First-principles data

## Ag2CuAl4 (space group Imm2), neutral Ag monovacancy (VAg) (next to 2 Ag, 9 Al and 1 Cu), 35-site supercell
rev-vdW-DF2 results
D(E) averaged from about 0.4 eV below to about 0.4 eV above EF: 0.340 states/eV per atom

## Fe6IrGa (space group R-3m), Hg atom occupying a Ga lattice site (HgGa), site fraction 1/4
PBEsol results
D(E) averaged from about 0.4 eV below to about 0.4 eV above EF: 0.844 states/eV per atom
spin polarization ratio near the Fermi energy: -18.90 %
net spin magnetisation per cell: 60.37 μ_B
largest on-site spin moment: 2.571 μ_B

## La6Ir2CoAu (space group R3)
AM05 results
D(E) averaged from about 0.4 eV below to about 0.4 eV above EF: 0.806 states/eV per atom

## HfZrB4 (space group P6/mmm), Na substituting for Zr, 1 in 4
HSE06 results
D(E) averaged from about 0.4 eV below to about 0.4 eV above EF: 0.118 states/eV per atom

## TiMnGa4 (space group P4/mmm)
PBEsol results
D(E) averaged from about 0.4 eV below to about 0.4 eV above EF: 0.352 states/eV per atom

## Pd8SbP2 (space group C2/m)
r²SCAN+SOC results
D(E) averaged from about 0.4 eV below to about 0.4 eV above EF: 0.367 states/eV per atom

## Au3In2Sb (space group Cmcm)
v2-sregTM results
D(E) averaged from about 0.4 eV below to about 0.4 eV above EF: 0.363 states/eV per atom

## PtGaAl4 (space group Fddd)
WC results
remark: doubtful
D(E) averaged from about 0.4 eV below to about 0.4 eV above EF: 0.250 states/eV per atom